formula & system & method & remark & net per-cycle Ir growth at 400 °C [atoms/nm²] \\
\hline
two-step (AB) thermal ALD of Ir on single-crystal Ir(211), A = IrF6, B = HCOOH & doses: 10 Pa for 2 s then 100 Pa for 10 s, with 5 s purges & a mean-field microkinetic model on r2SCAN+rVV10//rev-vdW-DF2 (worse than guessing on published processes) & this model missed its lab check; every site acts as a step edge in the model; etching; that may be false, as this functional puts deposition too far uphill & -36000 \\